Calculated properties

mBEEF predicts that the (100) surface of Sr2GaSbP (space group P21/m) (20.9 Å film) has a computed band gap of 0.00 eV.
hybrid DFT (HSE06) predicts that the point defect Cd<sub>Te</sub> (q = 0) (next to 3 Cd and 3 Pb) in Pb<sub>3</sub>CdTe<sub>4</sub> (space group R-3m) (supercell size: 32 atoms, reference: pure elements) (remark: doubtful: it includes the strain energy of another functional's geometry) has a formation energy of 2.25 eV.